First-principles data

orthorhombic La6Co5GeC5 [Pmmm]
functional: DFT (r2SCAN)
density ρ: 6.59 g/cm3
decomposition energy (negative if stable): 61 meV per atom
cohesive energy: 5.52 eV per atom
electronic density of states at the Fermi level N(E_F): 0.35 per eV per atom

monoclinic PtTi2Te4 [P2/m]
functional: r2SCAN+rVV10
density ρ: 7.22 g/cm3
decomposition energy (negative if stable): 87 meV per atom
cohesive energy: 4.42 eV per atom
electronic density of states at the Fermi level N(E_F): 0.50 per eV per atom

tetragonal Co6Ni5Zn [P4/mmm]
functional: DFT (PBEsol)
density ρ: 9.33 g/cm3
electronic density of states at the Fermi level N(E_F): 0.98 per eV per atom

monoclinic Sr2Pd2O5 [P21/c]
functional: DFT (r2SCAN)
density ρ: 6.34 g/cm3
cohesive energy: 4.61 eV per atom

triclinic CsCe(BO3)F2 [P-1]
functional: r2SCAN+rVV10
density ρ: 4.28 g/cm3
decomposition energy (negative if stable): 114 meV per atom
cohesive energy: 5.91 eV per atom

tetragonal Y2MnNi [I41md]
functional: DFT (r2SCAN)
density ρ: 5.41 g/cm3
decomposition energy (negative if stable): 66 meV per atom
cohesive energy: 4.19 eV per atom
electronic density of states at the Fermi level N(E_F): 0.88 per eV per atom

monoclinic Fe2AsP [P21/m]
functional: DFT (PBEsol)
density ρ: 7.59 g/cm3
electronic density of states at the Fermi level N(E_F): 0.27 per eV per atom

triclinic NiV11O18 [P1]
functional: hybrid DFT (HSE06)
density ρ: 5.01 g/cm3
decomposition energy (negative if stable): 19 meV per atom

tetragonal ScNb2Se [P4/nmm]
functional: DFT (r2SCAN)
density ρ: 6.41 g/cm3
cohesive energy: 5.59 eV per atom
electronic density of states at the Fermi level N(E_F): 0.878 per eV per atom

triclinic Mg2TaO4 [P1], no spin
functional: DFT (r2SCAN)
density ρ: 6.17 g/cm3
cohesive energy: 6.16 eV per atom

Fe2MoO6 [Pbcn]
functional: r2SCAN+U
density ρ: 5.21 g/cm3

monoclinic La2Sn2O5 [P21/m]
functional: r2SCAN+rVV10
density ρ: 6.32 g/cm3
decomposition energy (negative if stable): 70 meV per atom
cohesive energy: 6.02 eV per atom

TiVSi4 [F222]
functional: DFT (r2SCAN)
density ρ: 4.43 g/cm3
decomposition energy (negative if stable): 28 meV per atom
cohesive energy: 5.15 eV per atom
electronic density of states at the Fermi level N(E_F): 0.31 per eV per atom

tetragonal Co2Ni3In [P4mm]
functional: DFT (r2SCAN)
density ρ: 9.38 g/cm3
decomposition energy (negative if stable): 88 meV per atom
cohesive energy: 4.30 eV per atom
electronic density of states at the Fermi level N(E_F): 0.71 per eV per atom

orthorhombic MgIn2SnO6 [Pcca]
functional: r2SCAN+rVV10
density ρ: 6.36 g/cm3
cohesive energy: 4.90 eV per atom

orthorhombic Hf2Ga2N [Pmmn]
functional: DFT (r2SCAN)
density ρ: 11.02 g/cm3
decomposition energy (negative if stable): 222 meV per atom
cohesive energy: 5.48 eV per atom
electronic density of states at the Fermi level N(E_F): 0.36 per eV per atom

hexagonal MgGa2C2 [P-6]
functional: DFT (r2SCAN)
density ρ: 4.06 g/cm3
decomposition energy (negative if stable): 37 meV per atom
cohesive energy: 4.58 eV per atom
electronic density of states at the Fermi level N(E_F): 0.15 per eV per atom

trigonal CuGa3O5 [P-3m1]
functional: DFT (r2SCAN)
density ρ: 6.13 g/cm3
decomposition energy (negative if stable): 37 meV per atom
cohesive energy: 4.75 eV per atom

trigonal Sc2MgFeRh2 [P-3m1]
functional: DFT (r2SCAN)
density ρ: 6.45 g/cm3
decomposition energy (negative if stable): 178 meV per atom
cohesive energy: 4.76 eV per atom
electronic density of states at the Fermi level N(E_F): 0.60 per eV per atom

triclinic In2C [P-1]
functional: DFT (r2SCAN)
density ρ: 6.17 g/cm3
cohesive energy: 4.12 eV per atom
electronic density of states at the Fermi level N(E_F): 0.29 per eV per atom

Cr5B2As [I4/mcm]
functional: DFT (r2SCAN)
density ρ: 6.76 g/cm3
decomposition energy (negative if stable): 107 meV per atom
cohesive energy: 4.29 eV per atom
electronic density of states at the Fermi level N(E_F): 0.58 per eV per atom

tetragonal AuCrF3 [P4/mmm]
functional: r2SCAN+U
density ρ: 7.77 g/cm3
decomposition energy (negative if stable): 676 meV per atom
electronic density of states at the Fermi level N(E_F): 0.22 per eV per atom

monoclinic MgCr2S4 [C2/m]
functional: r2SCAN+rVV10
density ρ: 3.40 g/cm3
cohesive energy: 4.32 eV per atom

cubic SnSe [P213]
functional: vdW-DF3-opt2
density ρ: 5.69 g/cm3
experiment: SnSe (Pnma): density 6.179 g/cm³ (273 K)